When HfZrTiZn (#99) is calculated with r²SCAN, the shear modulus of elasticity is 53.2 GPa, the Young's modulus of elasticity is 137 GPa, the Poisson's ratio is 0.29, the mass density is 8.29 g/cm3, the hydrostatic bulk modulus is 107 GPa and the elastic anisotropy (universal index) is 1.2.
When CeFeRhSi₂ (#119) is calculated with r²SCAN, the average volume per atom is 16.4 Å^3/atom.
When CsLiCeTe₃ (#11) is calculated with r²SCAN+rVV10, the hole effective mass along the b axis is 2.3 m_0, the hole effective mass along [101] is 2.6 m_0 and the hole mass m_h at 6 degrees from [101̄] is 17 m_0.
When La6CoSn2 (Fm-3m) is calculated with r²SCAN, the shear modulus of elasticity is 23.4 GPa, the Young's modulus of elasticity is 58.9 GPa, the Poisson's ratio is 0.26, the mass density is 6.73 g/cm3, the hydrostatic bulk modulus is 40.5 GPa and the elastic anisotropy (universal index) is 0.73.
When ScMg₃Au₂ (#26) is calculated with r²SCAN, the 450 nm reflectance is 61 %, the 550 nm reflectance is 66 %, the 633 nm reflectance is 68 % and the 650 nm reflectance is 68 %.
When NaSr2LaS4 (P2/m) is calculated with r²SCAN+rVV10, the n-type DOS effective mass is 0.74 m_0, the effective conduction band density of states (300 K) is 1.6e+19 cm⁻³, the energy separation to the next conduction band is 1.57 eV, the hole eff. mass is 1.5 m_0, the m_dh* is 3.0 m_0 and the hole effective density of states (Nv) at room temperature is 1.3e+20 cm⁻³.
We ran r²SCAN+rVV10 shifted to the HSE06 gap on SrGaBrCl2 (P21/m) and found that its direct-transition absorption onset at α = 1 × 10⁴ cm⁻¹ is 4.53 eV, its calculated energy difference ΔE (absorption onset minus band gap) is 0.29 eV, its direct-transition absorption onset at α = 10 × 10⁴ cm⁻¹ is 4.86 eV, its direct contribution to the absorption coefficient at 589 nm is 0.00 per μm and its photovoltaic efficiency limit of a 0.5 μm film from direct optical transitions is 0.0 %.
When MgPt₅ (#65) is calculated with r²SCAN, the unscreened free-carrier plasma energy ħω_p is 4.79 eV, the Q_LSP (−ε′/ε″) at 633 nm is 0.56, the absorptance averaged over the solar spectrum in the opaque limit is 29 %, the visible light transmittance of a 10 nm film is 16 % and the average imaginary part of the interband relative permittivity (800–2500 nm) is 66.
When SrLa₃Ni₈ (#160) is calculated with r²SCAN, the unscreened free-carrier plasma energy ħω_p is 2.98 eV, the energy of the lowest plasmon mode is 10.22 eV, the absorptance averaged over the solar spectrum in the opaque limit is 40 %, the visible light transmittance of a 10 nm film is 21 %, the hyperbolic bandwidth is 0.00 eV and the average imaginary part of the interband relative permittivity (800–2500 nm) is 47.
We ran r²SCAN on Tl₂USi₄O₁₂ (#15) and found that its E_f is -2.76 eV atom⁻¹.
When Cd2UTcO8 (Cmmm) is calculated with r²SCAN, the n-type DOS effective mass is 7.1 m_0, the effective conduction band density of states (300 K) is 4.7e+20 cm⁻³, the energy offset of the next same-spin conduction band is 0.01 eV, the hole eff. mass is 2.0 m_0, the m_dh* is 2.1 m_0 and the hole effective density of states (Nv) at room temperature is 7.5e+19 cm⁻³.
When Sc₃Cu₂Zn₄ (#12) is calculated with r²SCAN, the DOS(E_F) is 0.51 per eV per atom.